DFT results

According to DFT (PBEsol), rock salt GaN with Mg on 8.33% of the cation sites and Nb on 4.17% of the cation sites (stress-free, one quasi-random Ga42Mg4Nb2N48 cell) (remark: the same calculation in HSE06 missed its lab check) has a calculated band gap (counting any defect levels) of 1.09 eV.

At the DFT (r2SCAN) level, SiC (space group F-43m) (in tension along [110], other stresses relaxed) shows a distance between the Si-C neighbours that the load stretches most (at 12.5% tensile strain) of 2.007 Å, a distance between the Si-C neighbours that the load stretches most (at 15% tensile strain) of 2.034 Å, a distance between the Si-C neighbours that the load stretches most (at 17.5% tensile strain) of 2.062 Å, a distance between the Si-C neighbours that the load stretches most (at 20% tensile strain) of 2.091 Å, a distance between the Si-C neighbours that the load stretches most (at 22.5% tensile strain) of 2.119 Å and a distance between the Si-C neighbours that the load stretches most (at 25% tensile strain) of 2.146 Å.

According to rev-vdW-DF2//r2SCAN+rVV10, the reaction AlMe2(OiPr) → AlMe(OiPr)* + Me* (AlMe2(OiPr) = isopropoxodimethylaluminium) on a-HfO2 slab with 6.7 surface OH per nm² (1.19 nm² cell) (remark: r2SCAN+rVV10 missed its lab check on barriers; includes a rearrangement of the surface; one patch of a glass that a learned potential made) has an activation barrier (from the adsorbed state) of 0.85 eV.

At the optB88-vdW//rev-vdW-DF2 level, the elementary step Al(CH3CH(CH2)CH3)F2* → CH3CH(CH2)CH3* + AlF2* on RuAl(100) with Al termination (remark: the same calculation in rev-vdW-DF2 missed its lab check) shows an activation barrier from the adsorbed reactant of 1.09 eV and an energy of the transition state relative to the gas-phase reactant of -1.60 eV.

At the ωB97M-V//r2SCAN+rVV10 level, the reaction CH3* → CH3(g) (desorption of a radical) at a surface C atom on diamond (111) (H-terminated apart from the reacting site) (a neighbouring C bears H, 0.88 nm² cell) (remark: not checked against measurements) shows a desorption energy of 3.93 eV.

According to PBEsol ΔSCF on r2SCAN+rVV10 geometries, a C atom (bonded to H, 2 C and Mg; C-C 1.40 to 1.45 Å, C-Mg 2.50 Å) of intact adsorbed MgCp2 on pristine α-Al2O3(0001) (coverage 0.73 per nm²) (remark: its lab check passed, but had no case like this; partly dissociated, with a bond stretched by over 18%) has a core-level C 1s binding energy (from the vacuum level of the adsorbate-free surface, calibrated to one measured line) of 288.95 eV.

At the ωB97M-V//ωB97X-D3(BJ) level, the gas-phase dissociation GeBr3⁻ → GeBr2⁻ + Br (remark: not checked against measurements) shows a dissociation energy at 0 K of 3.62 eV.

At the DFT (r2SCAN) level, an O atom (neighbours Ga at 1.88 Å (which has 4 O), In at 2.19 Å (5 O), In at 2.33 Å (6 O), In at 2.41 Å (6 O); 2.99 Å from the defect) at an O vacancy (charge +1; the missing O was bonded to 1 In and 2 Ga; nearest metals Ga at 1.8 Å, In at 1.9 Å, Ga at 2.9 Å, In at 3.0 Å and Zn at 3.3 Å) in amorphous indium gallium zinc oxide with an atomic ratio of In:Ga:Zn = 4:2:3 (remark: not checked against measurements; a learned potential made the glass; this form is never the stable one in HSE06) shows an isotropic ¹⁷O hyperfine coupling of -30.2 MHz, a principal ¹⁷O hyperfine value (smallest in size) of -18.4 MHz, a principal ¹⁷O hyperfine value (middle in size) of -18.6 MHz and a principal ¹⁷O hyperfine value (largest in size) of -53.5 MHz.

At the PBE0-D3(BJ)/SMD//B3LYP-D4 level, the aqueous cleavage of the Ge-H bond of Ge(GeH3)2F-H (a cluster model of germanium) by HF (3 further explicit waters, etchant at 1 mol/L, associative path) (remark: this method missed its lab check) shows a Gibbs energy of the reactant complex relative to the separated reactants (25 °C) of 23.9 kJ/mol, a Gibbs energy of the intermediate relative to the separated reactants (adduct, 25 °C) of 44.2 kJ/mol, a Gibbs energy of the second transition state relative to the separated reactants (Ge-H breaks and H transfer, 25 °C) of 114.3 kJ/mol and a Gibbs energy of the product complex relative to the separated reactants (25 °C) of 13.7 kJ/mol.

According to DFT (r2SCAN), an extra H atom in amorphous Ir45Ta55 (in one cell, at the most stable site, with nearby atoms Ta 1.90, Ta 1.96, Ta 2.09, Ta 2.11 Å away, without zero-point energy) (remark: this method missed its lab check on diffusion barriers; a learned potential made the glass) has a solution energy at the most stable site (per atom, from H2 gas) of -0.37 eV.

According to PBEsol on r2SCAN geometries, Mo interstitial in a-SiOCN with 11% H (mean over cells' lowest sites) (remark: not checked against measurements; the glass is a bond-switching model; inside a band) has a transition level above valence band (+3/+2) of -0.20 eV.

At the rev-vdW-DF2//r2SCAN+rVV10 level, the reaction Ru(EtCp)2 → C14H17Ru* + H* (by C-H scission; Ru(EtCp)2 = bis(ethylcyclopentadienyl)ruthenium) at a full inhibitor layer of pyridine (bound by pyridine → C5H4N* + ½ H2; 4.6 per nm²), less one molecule per cell, on Mo(110) (clean surface) (1.54 nm² cell) (remark: not checked against measurements; the inhibitors move aside, over an unknown barrier) shows a transition-state energy (relative to the separated reactants) of 0.33 eV, an activation barrier (from the adsorbed state) of 1.13 eV, a shift of the transition-state energy by the inhibitor (inhibited less uninhibited surface, each at its best site) of 3.03 eV and a reaction energy (from the separated reactants to the adsorbed products) of -0.61 eV.

According to ωB97M-V//ωB97X-D3(BJ), the gas-phase dissociative electron attachment e⁻ + AlMe2(SiH3) → AlMe(SiH3)⁻ + CH3 (remark: not checked against measurements) has a thermochemical threshold energy at 0 K of 2.11 eV.

At the r2SCAN+rVV10 level, the coincidence interface of Al3Sc(111) with N-terminated TiN(111) (matched at 1:4 surface cells, rotated by 0°, TiN strained by -3.4% and -3.4%) (remark: not checked against measurements; an idealized interface; the partner is strained, as a thick film wouldn't be) shows a work of cleaving inside the Al3Sc, leaving its interfacial layer attached of 3.04 J/m².

At the PBEsol ΔSCF on r2SCAN+rVV10 geometries level, a surface Ti atom (bonded to 6 O; 1.4 Å below the surface's top heavy atom; one of 6 alike) of bare anatase TiO2(101) (remark: less sure for a transition metal in a compound) shows a core-level Ti 2p3/2 binding-energy shift (relative to the substrate's own line) of 0.08 eV.

According to HSE06-D3(BJ)//r2SCAN+rVV10, the etch step (*Ge)2GeBr2 + HBr(g) → (*Ge)GeBr3 + *GeH (HBr breaking the Ge-Ge back bond; once the site has reacted with 1 Br2) on Br-Ge(100) surface (2×1, 1 Br on each dimer atom) (1.28 nm² cell) (remark: not checked against measurements; includes the strain of a crowded layer; one ligand starts as a bridge to another atom; other bonds change too) has a reaction energy (from the separated reactants to the product) of 1.56 eV.